Simulation summary

At the r2SCAN+rVV10 level, MoAs (P-6m2) shows a ΔE_f of -0.29 eV atom⁻¹.
At the r2SCAN+rVV10 level, BiInNb6 (Pm-3) shows a ΔE_f of -0.06 eV atom⁻¹.
At the r2SCAN+rVV10 level, BiCrMg2 (I4/mmm) shows a ΔE_f of 0.07 eV atom⁻¹.
According to r²SCAN, Ta4Si3 (Fmmm) has a ΔE_f of -0.42 eV atom⁻¹.
According to r²SCAN, Mo3InF12 (R-3m) has a ΔE_f of -2.63 eV atom⁻¹.
According to r2SCAN+U, Cu3FeGa4O9 (P-6m2) has a ΔE_f of -1.64 eV atom⁻¹.
At the r2SCAN+rVV10 level, Li3As (P6_3/mmc) shows a ΔE_f of -0.81 eV atom⁻¹. Experiment gives it a formation enthalpy of -340 kJ/mol, or -0.881 eV/atom.
According to r²SCAN, WIn2N2 (P6_3/mmc) has a ΔE_f of -0.26 eV atom⁻¹.
According to r2SCAN+rVV10, Cu2CoGeAs3 (C2/m) has a ΔE_f of -0.06 eV atom⁻¹.
At the r²SCAN level, NbHfSi2 (Pbam) shows a ΔE_f of -0.59 eV atom⁻¹.
According to r2SCAN+rVV10, Co2La2S5 (R-3m) has a ΔE_f of -1.36 eV atom⁻¹.
According to r2SCAN+rVV10, Ti2PtTe4 (P2_1/m) has a ΔE_f of -0.71 eV atom⁻¹.
At the r2SCAN+U+rVV10 level, CoSb2S2O4F12 (P-1) shows a ΔE_f of -2.08 eV atom⁻¹.
At the r²SCAN level, Ti7B3 (C2/m) shows a ΔE_f of -0.51 eV atom⁻¹.
At the r²SCAN level, ZnHfSi2 (Pmm2) shows a ΔE_f of -0.23 eV atom⁻¹.
According to r²SCAN, Nb4Ca3O12F2 (R-3m) has a ΔE_f of -3.25 eV atom⁻¹.